Simulation summary

Task: estimate the HISS result for a selenium vacancy near the interface of amorphous Al2O3 on monolayer WSe2 (1.6 Å into the monolayer WSe2 from interface 1, at a site bonded to 3 W) (remark: one site in one model; shallow levels aren't counted; includes a wider rearrangement of the stack).
Answer: stable charge with the Fermi level at the VBM of monolayer WSe2 0.00 e and stable charge with the Fermi level at the CBM of monolayer WSe2 -1 e